Simulation summary

Si (Fd-3m, no. 227), Cd substituting for Si at the interstitial-type Frank partial, Burgers vector 1/3⟨111⟩, line along ⟨110⟩, fault plane (111), core structure: 5/7 ring, with every atom fourfold, one defect per 15.4 Å of line
functional: DFT (r2SCAN)
nearest-neighbor distance of Cd in bulk, q = -1: 2.48 Å
Löwdin charge of Cd in the bulk, charge state -1: 1.28 e
m<sub>Hirshfeld</sub>(Cd) in the bulk, q = -1: 0.14 Bohr magnetons